Computed values

formula & symmetry & system & theory & result \\
\hline
Co₃SiU₂ & P6₃/mmc, no. 194 & (10-10) face, 8.7 Å slab & GGA-PBEsol & density of states within about 0.2 eV of the Fermi level 1.610 states/eV per atom; spin polarisation near the Fermi level 16.46 %; largest spin moment on one atom 1.261 μB \\
As₂SbSn₄ & I-42m, no. 121 & - & HSE12s & density of states within about 0.2 eV of the Fermi level 0.292 states/eV per atom \\